SiH2I2 adsorbate on a bare β-Si3N4(0001) slab (molecular adsorbate, areal density 0.67 nm⁻²) was studied in ωB97M-V//r2SCAN+rVV10 (remark: not checked against measurements; the surface is metastable, as it has a lower form; at best metastable, as a reacted form is lower in r2SCAN+rVV10), where its adsorption energy (negative if bound) equals -1.47 eV.